1. dissociation of adsorbed N₂O into adsorbed N₂ and O on CH₂CHCH₂-precovered Ru(0001) (2.9 CH₂CHCH₂ per nm²), 1.02 nm² cell: r²SCAN+rVV10//rev-vdW-DF2 (remark: not checked against measurements) ΔE_rxn (species adsorbed separately) -2.64 eV
2. elementary step CH₃C(CH₂)NCCH₃* → CH₃CNC(CH₂)CH₂* + H* on the Al/Cu-terminated θ-CuAl₂(101) surface: RPBE//rev-vdW-DF2 (remark: not checked against measurements) ΔE_rxn (species adsorbed separately) 0.21 eV
3. Ni(cyclo[CCHCHCHCH])* dissociation on Al-terminated Ni₂Al₃(101̄1) (forming Ni* + cyclo[CCHCHCHCH]*): optB88-vdW//rev-vdW-DF2 (remark: this method puts whole depositions too far uphill) ΔE_rxn (species adsorbed separately) 0.36 eV
4. surface reaction CHCHCCHCCH* + O* ⟶ CHCCHCCHC* + OH* on the Rh(100) slab: optB88-vdW//rev-vdW-DF2 (remark: not checked against measurements) ΔE_rxn (species adsorbed separately) 0.07 eV
5. bare Pt(111), reaction MoF6 → MoF5* + F* (dissociative adsorption), 1.07 nm² cell: r²SCAN+rVV10 (remark: not checked against measurements; its electronic state is in doubt) reaction energy relative to the separated reactants 0.14 eV
6. reaction cyclo[CH₂CH₂CH₂CHCH]* → cyclo[CH₂CH₂CHCHCH]* + H* on Si-terminated HfSi(210) (axes b < c < a): rev-vdW-DF2 (remark: not checked against measurements) ΔE_rxn (species adsorbed separately) 0.49 eV
7. splitting of Hf(NH)Cl₂* into HfCl₂* + NH* on the mixed hafnium/nitrogen-terminated HfN(100) surface: RPBE//rev-vdW-DF2 (remark: this method puts whole depositions too far uphill) ΔE_rxn (species adsorbed separately) 1.22 eV
8. (111)-oriented germanium in which every top surface atom carries one H atom, etch step (*Ge)SiH(OH)2 → *GeH + Si(OH)2(g) (Si(OH)2 leaving), 1.25 nm² cell: RPBE//r²SCAN+rVV10 (remark: not checked against measurements) reaction energy with the products still on the surface, before desorption 1.31 eV
9. surface step MoF₆* + B* → MoF₅* + BF* on an Mo(110) slab carrying 23.2 preadsorbed B atoms per nm², 1.12 nm² cell: rev-vdW-DF2 (remark: this method puts whole depositions too far uphill; a ligand has nearly left the adsorbed molecule) ΔE_rxn (species adsorbed separately) -1.64 eV
10. the reaction Al(N(CH3)2)(CH3)2* → Al(CH3)2* + N(CH3)2* on Al-terminated D023-ZrAl3(110): RPBE//rev-vdW-DF2 (remark: this method puts whole depositions too far uphill) ΔE_rxn (species adsorbed separately) -0.21 eV
11. reaction H2* + Br* → HBr* + H* on Si/Ti-terminated C54-TiSi2(131) (axes a < b < c): optB88-vdW//rev-vdW-DF2 (remark: not checked against measurements) ΔE_rxn (species adsorbed separately) 1.64 eV
12. MoOI₂* → MoI₂* + O* on the Mo/Si-terminated (110) surface of tetragonal MoSi₂: optB88-vdW//rev-vdW-DF2 (remark: this method puts whole depositions too far uphill) ΔE_rxn (species adsorbed separately) 0.48 eV
13. MoF₆ + SiCl₃ → MoF₅ + SiCl₃F reaction with all species adsorbed on Si-terminated Mo₅Si₃(110): rev-vdW-DF2 (remark: this method puts whole depositions too far uphill) ΔE_rxn (species adsorbed separately) -0.71 eV
14. the reaction Al(dmap)* → Al* + dmap* on Al/Cu-terminated η2-CuAl(001) (axes b < c < a), dmap: 1-dimethylamino-2-propoxide: RPBE//rev-vdW-DF2 (remark: this method puts whole depositions too far uphill) ΔE_rxn (species adsorbed separately) 0.45 eV
15. reaction Ir(C2H4)2(Cp)* + O* → Ir(C2H4)2* + cyclo[CH(O)CHCHCHCH]* on Ir(211): rev-vdW-DF2 (remark: this method puts whole depositions too far uphill; an adsorbate's ring lies on the surface, and has nearly left its metal) ΔE_rxn (species adsorbed separately) 0.07 eV
16. the reaction SiH3N(CH3)2* → SiH2N(CH3)2* + H* on Ni/Si-terminated NiSi(010) (axes b < a < c): optB88-vdW//rev-vdW-DF2 (remark: not checked against measurements) ΔE_rxn (species adsorbed separately) -0.73 eV